{"compound": "low-quartz SiO2 (0001) surface covered with geminal silanols at 9.7 OH groups per nm²", "system": "etch step (*O)2SiCl2 + HCl(g) → (*O)SiCl3 + *OH (HCl breaking the Si-O back bond), 1.44 nm² supercell", "method": "rev-vdW-DF2//r²SCAN+rVV10", "remark": "not checked against measurements", "energy change on adsorption of the intact reactant (negative if bound) [eV]": -0.26, "E(product) − E(separated reactants) [eV]": 0.85, "energy of reaction from isolated reactants to product at the most favorable site sampled [eV]": 0.21}